Calculated properties

## AuTaS2 (P-6m2)
r²SCAN results
absorption cross section per unit volume of a small sphere in water from 400 to 700 nm: 10 μm²/μm³
absorption cross section per unit volume of a small sphere in water from 700 to 1350 nm: 1.9 μm²/μm³